## amorphous TaB2 with one added Li atom, relaxed from the largest voids, mean over sites
PBEsol on r2SCAN geometries results
remark: not checked against measurements; a learned potential made the glass; the glass settled further at some sites
heat of solution relative to bulk Li: -0.29 eV

## ZrSi2 [Cmcm], Y on Zr's site, rich limits set by the pure elements or spontaneous vacancies, ignoring other compounds
optB86b-vdW on r2SCAN geometries results
remark: not checked against measurements
heat of solution of bulk yttrium at the Zr-rich limit: 0.38 eV
heat of solution of bulk yttrium at the Si-rich limit: -1.63 eV

## a-SiOₓ (x = 1.5, Si44O66 model), one HF molecule, at one cell's lowest site, centred 2.51 Å from the nearest atom of the undisturbed glass, closest contact H to O 1.59 Å
PBE0-D3(BJ) on r2SCAN+rVV10 geometries results
remark: not checked against measurements; the glass is a bond-switching model
solution energy (relative to the free gas, negative if bound): -0.44 eV

## Ni2Si [Pnma], V on Ni's site, the lowest of the inequivalent sites, rich limits set by the pure elements or spontaneous vacancies, ignoring other compounds
DFT (r2SCAN) results
remark: not checked against measurements
heat of solution of bulk vanadium at the Ni-rich limit: 0.51 eV
heat of solution of bulk vanadium at the Si-rich limit: -0.28 eV

## Ta5N6 (tantalum nitride) [P6_3/mcm], Si(i) center
RPBE on r2SCAN geometries results
remark: not checked against measurements
dissolution energy of Si, referenced to bulk Si: 3.10 eV

## Ni3Al intermetallic [Pm-3m], V_Ni–P complex, P next to 8 Ni and 4 Al, including the vacancy's formation, P taken from PH3 with release of H2, removed Ni referred to the pure element
r2SCAN+rVV10 on rescaled r2SCAN geometries results
remark: not checked against measurements; run without spin, though r2SCAN would give the crystal moments
solution energy without ZPE correction: -1.28 eV
solution energy including r2SCAN zero-point energy: -1.48 eV

## Ni2Al3 intermetallic [P-3m1], Ag(Al) center, the lowest of the inequivalent sites
DFT (r2SCAN) results
remark: not checked against measurements
dissolution energy of Ag with elemental bulk Ag and Al as reference states: 1.87 eV

## WSi2 (tungsten silicide) [I4/mmm], Cd(W) center
optB86b-vdW on r2SCAN geometries results
remark: not checked against measurements; may not be converged with the cell's size
dissolution energy of Cd with elemental bulk Cd and W as reference states: 4.56 eV